First-principles data

fcc nickel, interstitial C (C_i) diffusion, path: the lowest for long-range travel by RPBE (remark: this method missed its lab check) → migration volume (positive if pressure raises the barrier) 3.1 Å³, slope of the migration barrier with tensile biaxial strain in the (111) plane (minimum over orientations) -96 meV/%, slope of the migration barrier with tensile biaxial strain in the (111) plane (maximum over orientations) -33 meV/%, slope of the migration barrier with tensile strain under uniaxial stress along [100] -10 meV/%
gas-phase dissociative ionization e⁻ + W(CO)4(thf) → W(CO)3(thf) + CO⁺ + 2 e⁻, thf: tetrahydrofuran by r²SCAN-D4//ωB97X-D3(BJ) (remark: not checked against measurements) → thermochemical threshold energy at 0 K 15.93 eV
4H-silicon carbide (P63mc), (C_Si–S_C) defect complex, 4H polytype, charge +1, spin 1/2, on the hexagonal site of C and the quasi-cubic site of Si, about Cs symmetry, nucleus: C with 1 C at 1.56 Å and 3 Si at 1.89 to 1.96 Å, 1.56 Å from the atom with the most spin, mean of 2 alike by PBEsol on HSE06 geometries → isotropic ¹³C hyperfine coupling a -9.55 MHz, axial ¹³C hyperfine coupling b (A∥ = a + 2b) 1.86 MHz, net spin on the atom (in its Voronoi cell) 0.024 electrons
Si0.5Ge0.5(100) with every Si–Ge dimer saturated by OH (on Si) and H (on Ge), adjacent dimers in a row oppositely oriented, W atom (in F5W; bonded to 5 F, and to O of the surface) of the adsorbed product of the step O-H* + WF6 → O-WF5* + HF, adsorbed at a surface density of 0.82 × 10¹⁴ per cm² by r²SCAN on r²SCAN+rVV10 geometries (remark: one random arrangement of the alloy; the product may have lower forms; less sure, as electrons probably drifted into a level that the hole pulls down) → Bader charge of W (with the core hole, counting its charge) 3.03 e, adsorbate's gain of Bader electrons with the core hole (which overstates the charge transfer) 0.91
a-HfO2/a-Al2O3 interface with a nearby oxygen vacancy, a-HfO2 side of interface 1, d = 0.9 Å by r2SCAN (remark: one site in one model; shallow levels aren't counted; the defect moves or rebonds away from this site; a lower structure may be missing) → stable charge with the Fermi level at the VBM of amorphous HfO2 2 e, stable charge with the Fermi level at the CBM of amorphous HfO2 0.00 e
ordered Mg0.75Cd0.25Te (P-43m), Zn_Cd, alloy with an ordered atomic arrangement by DD-RSH-CAM (remark: a charge may not be stable; a further charge may be stable) → highest stable charge 2 e, lowest stable charge 0.00 e
otherwise H-passivated Ge(110) surface, reaction Ga(CH3)2* + H* → GaCH3* + CH4(g) (elimination from an adsorbed fragment; the group's CH3 leaves with the other site's H) at two bonded surface atoms (Ge-Ga(CH3)2 and Ge-H), 1.36 nm² surface cell by ωB97M-V//r²SCAN+rVV10 (remark: not checked against measurements) → reaction energy (to the separated products) 0.91 eV, reaction energy (to the adsorbed products, before desorption) 0.70 eV, desorption energy of the gaseous product 0.21 eV
zinc-blende gallium arsenide (F-43m), (Sn_Ga–V_As) defect complex, spin state with total moment 0 μB for defect charge +2 and 1 μB for defect charge +1 by HSE06 + one-dimensional multiphonon theory (remark: one charge is never the lowest (negative U); the carrier changes its orbital on the way; from an extrapolated curve; such values missed their lab check badly, and real capture can be far faster) → direct multiphonon capture cross-section at 300 K (electron capture at charge +2) 2.3e-14 cm², direct multiphonon capture cross-section at 150 K (electron capture at charge +2) 4e-14 cm², direct multiphonon capture cross-section at 450 K (electron capture at charge +2) 1.5e-14 cm², direct multiphonon capture coefficient at 300 K (electron capture at charge +2) 1.1e-06 cm³/s, activation energy of the capture cross-section near 300 K (electron capture at charge +2) -0.03 eV
surface reaction WCl6(ads) + AlH3(ads) → WCl5(ads) + AlH3Cl(ads) on W(110) by harmonic transition-state theory on rev-vdW-DF2 (remark: this method missed its lab check on barriers; close to its periodic image, so may depend on the cell's size; the path may rise further; only an estimate, as no saddle converged; further bonds break past the saddle) → log10 of the forward rate constant in s⁻¹ (200 °C, per site at unit coverages) 6.8, log10 of the forward rate constant in s⁻¹ (300 °C, per site at unit coverages) 7.5, log10 of the forward rate constant in s⁻¹ (400 °C, per site at unit coverages) 8.1, log10 of the backward rate constant in s⁻¹ (300 °C, per site at unit coverages) -25.9
amorphous InGaZnO_x (In/Ga/Zn molar ratio 1/1/2), nearest metal to an H on metal at interstitial H (charge -1) by r2SCAN (remark: such values missed their lab check; a learned potential made the glass; some sites include a lasting rearrangement of the glass; most sites probably have a lower form) → size of the quadrupole coupling C_Q of ⁷¹Ga (mean over 9 sites where that is Ga) 17.5 MHz, size of the quadrupole coupling C_Q of ⁷¹Ga (lowest of 9 sites where that is Ga) 15.4 MHz, size of the quadrupole coupling C_Q of ⁷¹Ga (highest of 9 sites where that is Ga) 22.0 MHz, scatter (1σ) of the size of the quadrupole coupling C_Q of ⁷¹Ga (over 9 sites where that is Ga) 2.2 MHz, size of the quadrupole coupling C_Q of ⁷¹Ga (mean over the 4 sites where it's bonded to 3 O and 1 H) 17.2 MHz, size of the quadrupole coupling C_Q of ⁷¹Ga (mean over the 4 sites where it's bonded to 4 O and 1 H) 16.7 MHz
gas-phase ion-pair formation e⁻ + SeMe(NEt2) → Se(NEt2)⁺ + CH3⁻ + e⁻ by PBE0-D3(BJ)//ωB97X-D3(BJ) (remark: not checked against measurements) → thermochemical threshold energy at 0 K 9.74 eV
a-GaZnO (Ga:Zn = 1:2), O atom (bonded to 3 Zn; 3.89 Å from the defect) at interstitial H (charge -1; as H on metal; nearest metals Zn at 1.6 Å, Zn at 1.7 Å, Zn at 2.0 Å, Zn at 2.7 Å and Zn at 3.4 Å) by LAK on r²SCAN geometries (remark: such values missed their lab check; a learned potential made the glass; usually not the lowest form at this charge; the sign means little, as η is near 1) → quadrupole coupling C_Q of ¹⁷O 3.69 MHz